Simulation summary

formula & system & method & remark & nuclear quadrupole coupling constant C_Q of ⁷¹Ga [MHz] \\
\hline
amorphous InGaZnO4 (cooled at 270 K/ps) & Ga atom (bonded to 4 O; 2.84 Å from the defect) at interstitial H (charge +1; as a hydroxyl; nearest metals In at 2.4 Å, In at 2.6 Å, Zn at 2.8 Å, Zn at 2.8 Å and Ga at 2.8 Å) & LAK on r2SCAN geometries & such values missed their lab check; a learned potential made the glass & 15.4 \\